Relaxed structures from a DFT study of the aqueous cleavage of the Si-Ge bond of Si(GeH3)(SiH3)(OH)-GeH3 (a cluster model of SiGe) by F⁻; 3 further explicit waters

They can include metastable forms and fragments. Learned potentials proposed many of the starting structures.

The reactants' complex (1 F, 2 Ge, 16 H, 4 O and 2 Si atoms, charge -1, singlet), relaxed in B3LYP-D4 in a continuum of water:
25
pbc="F F F"
O -1.339 0.574 0.252
Si 0.238 0.769 0.742
Si 0.194 1.162 3.056
Ge 1.305 2.638 -0.323
Ge 1.548 -1.197 0.313
F -1.698 -0.35 -2.044
O -1.562 -2.837 -1.292
O -2.398 -1.896 1.236
O 0.353 0.253 -3.544
H -1.497 0.237 -0.698
H -0.441 0.028 3.781
H -0.561 2.402 3.383
H 1.587 1.318 3.556
H 0.428 3.908 -0.245
H 2.648 2.946 0.377
H 1.616 2.381 -1.815
H 3.02 -0.946 0.71
H 1.525 -1.587 -1.181
H 1.043 -2.411 1.123
H -1.589 -1.9 -1.633
H -0.62 -3.056 -1.244
H -2.126 -0.973 1.055
H -2.127 -2.358 0.411
H -0.426 0.03 -2.966
H 0.88 0.867 -3.011

The products' complex (1 F, 2 Ge, 16 H, 4 O and 2 Si atoms, charge -1, singlet), relaxed in B3LYP-D4 in a continuum of water:
25
pbc="F F F"
O -1.776 0.016 -0.253
Si -1.08 -0.309 -1.643
Si -0.007 -2.416 -1.691
Ge 0.42 1.421 -2.423
Ge 2.296 -0.093 1.273
F -2.213 -0.404 -2.852
O -0.841 1.032 3.298
O -1.318 -1.4 1.936
O -1.499 2.363 0.915
H 1.117 0.552 0.534
H 0.546 -2.719 -3.041
H 1.127 -2.437 -0.727
H -0.936 -3.522 -1.321
H 1.891 0.943 -2.403
H 0.358 2.701 -1.555
H 0.118 1.852 -3.88
H 1.822 -1.367 1.994
H 2.863 0.898 2.305
H 3.396 -0.463 0.262
H -0.989 0.131 2.934
H -1.021 1.608 2.521
H -1.48 -0.9 1.08
H -0.429 -1.774 1.842
H -1.606 1.488 0.43
H -0.76 2.799 0.466

An intermediate (1 F, 2 Ge, 16 H, 4 O and 2 Si atoms, charge -1, singlet), relaxed in B3LYP-D4 in a continuum of water:
25
pbc="F F F"
O 0.142 -1.377 -0.831
Si -0.964 -0.19 -0.28
Si -0.269 1.809 0.744
Ge -3.336 -0.542 -0.44
Ge -0.876 -1.384 1.976
F -0.916 0.535 -1.932
O 2.59 -1.338 0.396
O 1.546 1.374 -2.895
O 3.295 1.066 -0.73
H 0.359 -1.284 -1.773
H -0.174 3.016 -0.129
H 1.062 1.646 1.395
H -1.234 2.132 1.835
H -3.669 -2.051 -0.57
H -4.046 -0.065 0.852
H -4.05 0.162 -1.625
H 0.521 -1.413 2.688
H -1.253 -2.903 1.931
H -1.811 -0.837 3.104
H 1.698 -1.418 -0.023
H 2.399 -1.274 1.345
H 2.135 1.261 -2.116
H 0.661 1.1 -2.581
H 3.069 0.22 -0.267
H 3.122 1.758 -0.074

An intermediate (1 F, 2 Ge, 16 H, 4 O and 2 Si atoms, charge -1, singlet), relaxed in B3LYP-D4 in a continuum of water:
25
pbc="F F F"
O -0.867 0.167 1.201
Si -1.833 -0.207 -0.094
Si -1.978 1.453 -1.738
Ge -1.715 -2.481 -0.82
Ge 1.041 -0.25 -1.636
F -3.334 -0.13 0.637
O 2.648 0.884 2.694
O 1.265 -1.323 1.795
O 0.936 2.293 1.051
H 1.633 -1.466 0.903
H -0.911 2.481 -1.629
H -3.282 2.187 -1.652
H -1.929 0.83 -3.086
H -2.948 -3.301 -0.35
H -1.684 -2.548 -2.362
H -0.462 -3.206 -0.285
H 1.657 -0.491 -3.092
H 2.058 -1.246 -0.889
H 1.903 1.069 -1.331
H 2.471 1.112 3.619
H 2.07 1.488 2.164
H -0.104 -0.441 1.424
H 1.825 -0.604 2.179
H 0.204 1.638 1.111
H 1.337 2.093 0.185
